First-principles data

[r2SCAN] UCuSb2 (P4/nmm): net magnetization = 0.6 Bohr magnetons per atom
[PBEsol] RuCo3Ni2Cu2 (P-1): net magnetization = 0.7 Bohr magnetons per atom
[PBEsol] Fe5Ag2Pt2Ni (Pmm2): net magnetization = 1.5 Bohr magnetons per atom
[LDA] FeCoSi (Pnma), (010) face, 5.6 Å thick: net magnetization = 1.0 Bohr magnetons per atom
[r2SCAN] Ti4IrCu, (110) film, about 8 Å thick, with Ag for the outermost Cu: net magnetization = 0.3 Bohr magnetons per atom
[HISS] Co3Pt4Ni2 (C2/m), (100) face, 7.8 Å thick: net magnetization = 1.2 Bohr magnetons per atom
[r2SCAN] CaMn2NP, (100) film, about 7 Å thick (on the ordered crystal's own axes), with Zn for the outermost Mn: net magnetization = 0.5 Bohr magnetons per atom
[PBEsol] YFeF6 (C2/m), (100) surface, 7.9 Å film: net magnetization = 0.6 Bohr magnetons per atom
[r2SCAN] GdCu (Pm-3m), (110) surface, 12.2 Å film (remark: doubtful): net magnetization = 3.8 Bohr magnetons per atom
[HSE06] KMoPO5Cl (P4/nmm), (100) surface, 9.7 Å film: net magnetization = 0.1 Bohr magnetons per atom
[LDA] PdNi5 (P-62m): net magnetization = 0.6 Bohr magnetons per atom
[PBEsol] LaIrGeN, slab model of the (100) surface, about 10 Å thick, orientation given in the ordered crystal's axes, with cobalt in place of the outermost iridium: net magnetization = 0.1 Bohr magnetons per atom